DFT results

Task: estimate the r2SCAN result for Co interstitial in a-GeS₂ (charge q = 0, average of all cells) (remark: a learned potential made the glass; charge or spin leaves the guest in some cells; an electronic state is unsure).
Answer: Bader charge of Co at the transition state of migration 0.81 e, total magnetization at the diffusion saddle point 3 μ_B, distance between Co and the closest neighboring atom in the activated state of migration 2.19 Å and E_strain of the glass (transition state of migration) 1.95 eV